Simulation summary

compound & symmetry & system & expt. & method & result \\
\hline
Ni2CoCuIn2 & P3m1 & - & - & r²SCAN & density of states within about 0.2 eV of the Fermi level 0.440 states/eV per atom; spin polarisation near the Fermi level -9.26 %; largest spin moment on one atom 1.535 μB \\
Ag3BiSe4 & P-43m & - & - & SG4 & density of states within about 0.2 eV of the Fermi level 0.592 states/eV per atom; shear modulus (Hill average) 7.79 GPa; Young's modulus (Hill average) 22.28 GPa; elastic constant C11 59.28 GPa; elastic constant C12 50.83 GPa; elastic constant C44 11.72 GPa \\
KPdF$_{3}$ & Pm$\bar{3}$m, cubic & - & - & rSCAN & density of states within about 0.2 eV of the Fermi level 0.260 states/eV per atom \\
Ta$_{8}$Co & I4/mmm, tetragonal & (001) biaxial strain, ε$_{∥}$ = -3%, ε$_{⊥}$ = 0 & - & HSE06 & density of states within about 0.2 eV of the Fermi level 0.601 states/eV per atom; energy relative to the unstrained cell 48.64 meV/atom; mean in-plane stress, positive in tension -16.43 GPa \\
TaMo$_{3}$ & Immm, orthorhombic & uniaxial strain ∥ [001]: -1% & - & PBEsol & density of states within about 0.2 eV of the Fermi level 0.462 states/eV per atom; mean Fermi velocity 7.638 10⁵ m/s; energy relative to the unstrained cell 1.520 meV/atom; uniaxial stress, positive in tension -2.934 GPa \\
CoFe & Cmme, orthorhombic & sheared by +3.38% between the [010] and [100] axes & unstrained CoFe (Pm-3m): ordered moment = 2.9 μB (for Fe) & PBEsol & density of states within about 0.2 eV of the Fermi level 1.135 states/eV per atom; mean Fermi velocity 2.715 10⁵ m/s; spin polarisation near the Fermi level -57.59 %; largest spin moment on one atom 2.412 μB; energy relative to the unstrained cell 5.480 meV/atom; shear stress 4.706 GPa \\
NiFe$_{3}$O$_{6}$ & Cmmm, orthorhombic & uniaxial strain ∥ [001]: -4.5% & - & MS0 & density of states within about 0.2 eV of the Fermi level 0.188 states/eV per atom; spin polarisation near the Fermi level -30.50 %; largest spin moment on one atom 3.992 μB \\
FeNi6Zn & P4/mmm & - & - & r²SCAN & density of states within about 0.2 eV of the Fermi level 0.537 states/eV per atom; spin polarisation near the Fermi level -37.04 %; largest spin moment on one atom 3.119 μB \\